Calculated properties

- GaLa$_3$Si$_2$ (#62): r2SCAN avg. Bader vol. (La) 26.2 Å3, avg. Bader vol. (Ga) 22.1 Å3, avg. Bader vol. (Si) 30.3 Å3
- FrLuSe2 (R-3m): r2SCAN+rVV10 avg. Bader vol. (Fr) 38.9 Å3, avg. Bader vol. (Lu) 14.9 Å3, avg. Bader vol. (Se) 35.9 Å3